DFT results

Q: What does r2SCAN with a full core hole give for an O atom (neighbours In at 2.08 Å (which has 4 O), In at 2.18 Å (5 O), In at 2.28 Å (6 O), In at 2.33 Å (5 O); 2.65 Å from the defect) at an O vacancy (charge +2; the missing O was bonded to 3 In and 1 Ga; nearest metals In at 1.7 Å, Ga at 2.5 Å, In at 2.5 Å, In at 2.6 Å and Zn at 3.0 Å) in amorphous InGaZnO4 of low density (5.53 g/cm³) (1 eV broadening, energy scale calibrated to ZnO's measured peak) (remark: not checked against measurements; a learned potential made the glass; includes a lasting rearrangement of the glass)?
A: The maximum cross-section σ_max of the 1st of 4 O K-edge absorption peaks is 1.02 Mb, the O K-edge absorption cross section at the 2nd of 4 peaks is 0.75 Mb, the absolute height of the 3rd of 4 oxygen K-edge absorption peaks is 0.77 Mb and the O K-edge absorption cross section at the 4th of 4 peaks is 0.36 Mb.